Calculated properties

- product complex for the gas-phase ligand-exchange reaction RuHF4 + AlH3 → RuH2F3 + AlH2F, spin quartet: ωB97X-D3(BJ) (ωB97X-V for some structures) entropy relative to the separated reactants at 298 K and 1 bar -151.7 J/(mol K)